First-principles data

crystal; symmetry; system; functional; remark; result
calcite-type chromium borate; -; neutral Cr-on-B antisite, 40-atom simulation cell; DFT (PBEsol); -; "net spin magnetic moment per cell 27 μ_B; maximum atom-resolved spin moment 2.856 μ_B"
RuNiGeSi(100) surface; P2_1; film thickness 14.0 Å; DFT (PBE); -; theoretical bandgap energy 0.00 eV
C54 titanium digermanide(001) surface; -; film thickness 8.8 Å; revPBE; -; WF 3.75 eV
ordered W0.6Mo0.4(100) surface; C2/m; film thickness 6.5 Å; DFT (PBEsol); doubtful: it includes the strain energy of another functional's geometry; γ_surf 3.86 J/m^2